KLaHf2O6 (Pmm2) was studied in vdW-DF-cx (remark: doubtful), where its harmonic average of the effective mass of holes over crystal directions equals 1.696 m₀.

Within rev-vdW-DF2, Pb4SSe2Te (Pm) is found to have a harmonic average of the effective mass of holes over crystal directions of 0.242 m₀.

Within optB88-vdW, BaSrPt2O6 (P-6m2) is found to have a harmonic average of the effective mass of holes over crystal directions of 1.822 m₀.

ReO3-type aluminum fluoride (biaxially strained by +2% in the (001) plane) was studied in DFT-LDA (remark: doubtful), where its harmonic average of the effective mass of holes over crystal directions equals 2.253 m₀.

RbO (Immm) was studied in GGA-PBE, where its harmonic average of the effective mass of holes over crystal directions equals 3.010 m₀.

A 2D form of CdMnCl4 (uniaxially strained in-plane by +2%, normal to a shortest lattice vector) was studied in r²SCAN (remark: doubtful), where its harmonic average of the effective mass of holes over crystal directions equals 1.394 m₀.

Cs3LuCl3Br3 (R3m) was studied in GGA-PBE (remark: doubtful), where its harmonic average of the effective mass of holes over crystal directions equals 2.736 m₀.

Within MS2, 2H-lead iodide (-3.6% biaxial strain in (0001), no Poisson relaxation) is found to have a harmonic average of the effective mass of holes over crystal directions of 0.450 m₀.

MgMnO3 ilmenite was studied in GGA-PBEsol (remark: doubtful), where its harmonic average of the effective mass of holes over crystal directions equals 3.765 m₀.

Within GGA-PBE, Rb3CsCl3I (Pm-3m) (-1% [110] uniaxial strain) is found to have a harmonic average of the effective mass of holes over crystal directions of 1.465 m₀, an E_strain of 0.212 meV/atom and a stress along the uniaxial loading direction (positive for tension) of -0.129 GPa.

Within GGA-PBE, SnSi3O8 (Fmm2) (at 1 GPa) (remark: doubtful) is found to have a harmonic average of the effective mass of holes over crystal directions of 2.026 m₀.

Within GGA-PBEsol, Ga7Te10 (R32) (6 GPa) is found to have a harmonic average of the effective mass of holes over crystal directions of 0.922 m₀.

Within GGA-PBEsol, cubic perovskite cesium lead fluoride (-1.5% [001] uniaxial strain) is found to have a harmonic average of the effective mass of holes over crystal directions of 0.311 m₀, an E_strain of 1.112 meV/atom and a stress along the uniaxial loading direction (positive for tension) of -1.516 GPa.

Within GGA-PBEsol, smithsonite (ZnCO3) (R-3c) (+1.5% biaxial strain in the (0001) plane) is found to have a harmonic average of the effective mass of holes over crystal directions of 1.671 m₀, an E_strain of 3.474 meV/atom and a ⟨σ∥⟩ (tension positive) of 4.188 GPa.

Ge8S2Se5Te (Pm) (-1% [100] uniaxial strain) was studied in rev-vdW-DF2, where its harmonic average of the effective mass of holes over crystal directions equals 0.443 m₀, its E_strain equals 0.174 meV/atom and its stress along the uniaxial loading direction (positive for tension) equals -0.189 GPa.

Bi2ScAlO6 (P4/mmm) was studied in GGA-PBEsol (remark: doubtful), where its harmonic average of the effective mass of holes over crystal directions equals 1.399 m₀.